DFT results

GGA-PBEsol run on MnP-type rhodium germanide, (001)-oriented surface, 9.7 Å thick finished: density of states within about 0.2 eV of the Fermi energy = 0.524 states/eV per atom
PW91 run on MoAl2 [Cmmm] finished: density of states within about 0.2 eV of the Fermi energy = 0.731 states/eV per atom
GGA-PBE run on CoNiAl [P3m1], (11-20) surface, 6.5 Å film finished: density of states within about 0.2 eV of the Fermi energy = 1.067 states/eV per atom, near-E_F spin polarization = -39.26 %, max. atomic spin moment m_s = 1.492 μ_B
GGA-PBEsol run on cadmium tin arsenide [No. 166], (11-20)-oriented surface, 8.0 Å thick finished: density of states within about 0.2 eV of the Fermi energy = 0.457 states/eV per atom
GGA-PBEsol run on HfNbN2 [Pmmn], (001) surface, 10.5 Å film finished: density of states within about 0.2 eV of the Fermi energy = 0.382 states/eV per atom
GGA-PBEsol run on chromium manganese telluride CrMnTe2 [No. 160], (11-20)-oriented surface, 8.9 Å thick finished: density of states within about 0.2 eV of the Fermi energy = 0.627 states/eV per atom, near-E_F spin polarization = 10.59 %, max. atomic spin moment m_s = 4.735 μ_B
GGA-PBE run on Ti-Ta-W compound TiTa2W3 [No. 10], (100)-oriented surface, 11.2 Å thick finished: density of states within about 0.2 eV of the Fermi energy = 1.171 states/eV per atom
GGA-PBEsol run on ZrTiGeSi3 [No. 5], (100)-oriented surface, 8.7 Å thick finished: density of states within about 0.2 eV of the Fermi energy = 0.489 states/eV per atom
GGA-PBEsol run on FeNiB [Fmmm] finished: density of states within about 0.2 eV of the Fermi energy = 0.844 states/eV per atom, near-E_F spin polarization = -6.73 %, max. atomic spin moment m_s = 1.616 μ_B
GGA-PBEsol run on Ti2AlN MAX phase, (11-20)-oriented surface, 4.4 Å thick finished: density of states within about 0.2 eV of the Fermi energy = 0.605 states/eV per atom
GGA-PBEsol run on MnP-type nickel germanide, (001)-oriented surface, 8.6 Å thick finished: density of states within about 0.2 eV of the Fermi energy = 0.486 states/eV per atom
WC run on barium nickel germanide Ba2Ni5Ge4 [No. 12], (100)-oriented surface, 5.4 Å thick (remark: doubtful) finished: density of states within about 0.2 eV of the Fermi energy = 0.756 states/eV per atom
GGA-PBE run on Si3C2Ge [I-4m2], (100) surface, 9.8 Å film (remark: doubtful: the k-mesh, or the interpolation on it, may be too coarse) finished: density of states within about 0.2 eV of the Fermi energy = 0.116 states/eV per atom
GGA-PBEsol run on chromium manganese telluride CrMn3Te4 [No. 164], (10-10)-oriented surface, 10.7 Å thick (remark: not the ground state; doubtful) finished: density of states within about 0.2 eV of the Fermi energy = 0.720 states/eV per atom, near-E_F spin polarization = -3.19 %
r²SCAN+rVV10 run on niobium boride Nb3B2 [No. 127], (100)-oriented surface, 9.3 Å thick finished: density of states within about 0.2 eV of the Fermi energy = 0.488 states/eV per atom
GGA-PBE run on W-Mo compound W4Mo [No. 166] finished: density of states within about 0.2 eV of the Fermi energy = 0.454 states/eV per atom
r²SCAN+D3(BJ) run on Al-Cu compound Al2Cu [No. 71], (001)-oriented surface, 8.3 Å thick finished: density of states within about 0.2 eV of the Fermi energy = 0.259 states/eV per atom
PW91 run on CoCu [P-6m2], (11-20) surface, 8.6 Å film finished: density of states within about 0.2 eV of the Fermi energy = 1.090 states/eV per atom, near-E_F spin polarization = -68.66 %, max. atomic spin moment m_s = 1.757 μ_B
GGA-PBE run on hafnium titanium carbide HfTiC2 [No. 59], (010)-oriented surface, 9.1 Å thick finished: density of states within about 0.2 eV of the Fermi energy = 0.157 states/eV per atom
GGA-PBEsol run on vanadium niobium oxide VNbO4 [No. 119], (100)-oriented surface, 5.8 Å thick finished: density of states within about 0.2 eV of the Fermi energy = 0.308 states/eV per atom, near-E_F spin polarization = 40.85 %, max. atomic spin moment m_s = 1.370 μ_B
LDA run on Ta2Nb2BC [No. 164] finished: density of states within about 0.2 eV of the Fermi energy = 0.636 states/eV per atom
r²SCAN+D3(BJ) run on CuO [P42/mmc], (101) surface, 5.0 Å film finished: density of states within about 0.2 eV of the Fermi energy = 0.580 states/eV per atom
WC run on Ag2CuSb [Pmn21], (100) surface, 9.2 Å film finished: density of states within about 0.2 eV of the Fermi energy = 0.193 states/eV per atom
r²SCAN run on NbW [Cmmm], (010) surface, 20.5 Å film finished: density of states within about 0.2 eV of the Fermi energy = 0.738 states/eV per atom
GGA-PBE run on B2 rhodium aluminide, (110)-oriented surface, 8.5 Å thick finished: density of states within about 0.2 eV of the Fermi energy = 0.422 states/eV per atom
r²SCAN run on Mn-Ir compound Mn3Ir, thin film exposing the (0001) face, thickness ~8 Å, Al replacing the outermost Mn atoms finished: density of states within about 0.2 eV of the Fermi energy = 0.849 states/eV per atom
WC+SOC run on iridium silicide IrSi2, thin film exposing the (111) face, thickness ~10 Å, Ge replacing the outermost Si atoms finished: density of states within about 0.2 eV of the Fermi energy = 0.542 states/eV per atom
GGA-PBEsol run on Ta-Mn-Al compound TaMn2Al [No. 225] finished: density of states within about 0.2 eV of the Fermi energy = 0.759 states/eV per atom, average v_F = 2.317 10⁵ m/s, near-E_F spin polarization = -93.16 %, max. atomic spin moment m_s = 1.111 μ_B
r²SCAN+SOC run on ThGe2 [I41/amd], (110) surface, 7.1 Å film finished: density of states within about 0.2 eV of the Fermi energy = 0.444 states/eV per atom
GGA-PBE run on HfMoN2 [P-6m2], (11-20) surface, 9.0 Å film finished: density of states within about 0.2 eV of the Fermi energy = 0.546 states/eV per atom
GGA-PBEsol run on barium rhodium silver arsenide BaRhAgAs2 [No. 119], (100)-oriented surface, 8.9 Å thick finished: density of states within about 0.2 eV of the Fermi energy = 0.472 states/eV per atom
LDA run on TaN [P63/mmc] finished: density of states within about 0.2 eV of the Fermi energy = 0.262 states/eV per atom, average v_F = 4.781 10⁵ m/s